DFT results

crystal & space group & functional & remark & ΔH$_{f}$ [eV/atom] & measured \\
\hline
hexagonal ReMoS$_{4}$ & P$\bar{6}$m2, no. 187 & LAK & doubtful: it includes the strain energy of another functional's geometry & -0.64 & - \\
tetragonal SnBa$_{4}$Br$_{10}$ & I4/m, no. 87 & GAM & - & -1.96 & - \\
tetragonal AlAgO$_{2}$ & I$\bar{4}$2d, no. 122 & DFT-LDA & - & -2.21 & - \\
Sn2SeO5 & P-421c & MS-B86bl & doubtful: it includes the strain energy of another functional's geometry & -0.85 & - \\
CdSb4Te7 & P-3m1 & r2SCAN+rVV10 & - & -0.18 & - \\
tetragonal Sb$_{4}$AlP$_{5}$ & I$\bar{4}$m2, no. 119 & DFT-LDA & doubtful: it includes the strain energy of another functional's geometry & 0.27 & - \\
ScTl3C3 & P63/mmc & SCAN+rVV10 & doubtful: it includes the strain energy of another functional's geometry & 1.01 & - \\
tetragonal CaTiO3 & I4/mcm & revTPSS & doubtful: it includes the strain energy of another functional's geometry & -3.17 & CaTiO3 (orthorhombic perovskite, Pnma): formation enthalpy -1660.6 kJ/mol (298 K) \\
tetragonal RuV$_{5}$ & P4/mmm, no. 123 & SCAN & doubtful: it includes the strain energy of another functional's geometry & -0.26 & - \\
orthorhombic BiSbOSe$_{2}$ & Cmc2$_{1}$, no. 36 & GGA-PBEsol & - & -0.59 & - \\
WNi4 & I4/m & r2SCAN meta-GGA & - & -0.06 & - \\
cubic Ga$_{6}$Ca$_{4}$O$_{12}$S & I$\bar{4}$3m, no. 217 & GGA-PBEsol & - & -2.29 & - \\
Hf4NbC4 & I4/m & TPSS & doubtful: it includes the strain energy of another functional's geometry & -0.94 & - \\
monoclinic ZnCdSiO$_{4}$ & P2/m, no. 10 & GGA-PBEsol & - & -1.86 & - \\
rhombohedral ScAsO$_{3}$ & R3m, no. 160 & HSE06 hybrid DFT & - & -2.46 & - \\
rhombohedral LaLi$_{2}$KBr$_{6}$ & R3, no. 146 & MACE-MPA-0 (machine-learned potential) & - & -1.90 & - \\
monoclinic Ti$_{2}$ZrGeO$_{8}$ & Cm, no. 8 & GGA-PBEsol & - & -2.86 & - \\
cubic GaPd$_{2}$Mn & Fm$\bar{3}$m, no. 225 & rSCAN & doubtful: it includes the strain energy of another functional's geometry & -0.60 & formation enthalpy -218 kJ/mol (L21) \\
Ag9Pt & Pmmm & HSE06 hybrid DFT & - & 0.00 & - \\
rhombohedral TiV$_{4}$C$_{5}$ & R$\bar{3}$m, no. 166 & r2SCAN meta-GGA & - & -0.69 & - \\
tetragonal CuCaSr$_{4}$ & P4/mmm, no. 123 & HSE06 hybrid DFT & - & 0.04 & - \\
Cr3In & Pm-3n & RPA@r2SCAN & - & 0.32 & - \\
monoclinic Ta$_{3}$ZrC$_{2}$ & C2/m, no. 12 & SCAN & doubtful: it includes the strain energy of another functional's geometry & -0.60 & - \\
monoclinic HgSnZn2Te4 & C2/m & BLYP & doubtful: it includes the strain energy of another functional's geometry & -0.20 & - \\
monoclinic CuGeF$_{4}$ & C2/c, no. 15 & GGA-PBEsol & - & -1.69 & - \\
tetragonal In$_{2}$GeO & I$\bar{4}$2d, no. 122 & SevenNet-l3i5 (machine-learned potential) & - & -0.47 & - \\
tetragonal Ni$_{6}$SnFe & P4/mmm, no. 123 & r2SCAN meta-GGA & - & -0.12 & - \\
Fe3Pt & P2/m & DFT-LDA & - & 0.01 & - \\
hexagonal Zn$_{3}$Pd$_{2}$Ce & P6/mmm, no. 191 & MACE-MPA-0 (machine-learned potential) & - & -0.58 & - \\
orthorhombic HgLi$_{2}$Br$_{4}$ & Aem2, no. 39 & r2SCAN meta-GGA & - & -1.30 & - \\
K3AuS2 & R32 & MACE-MPA-0 (machine-learned potential) & - & -0.79 & - \\
trigonal Ga$_{2}$Mg$_{2}$Te$_{2}$Se$_{3}$ & P$\bar{3}$m1, no. 164 & rev-vdW-DF2 & - & -0.67 & - \\